DFT results

Compound & Symmetry & Case & Theory & Distance from the Br atom to its nearest neighbour, O (charge +7) [Å] & Displacement of the Br atom from the lattice site (charge +7) [Å] \\
\hline
B-tantalum pentoxide & No. 15 & substitutional bromine on the oxygen site, 4e site, 2-fold Ta coordination, ⟨d⟩ = 1.91 Å & r2SCAN & 1.77 & 2.10 \\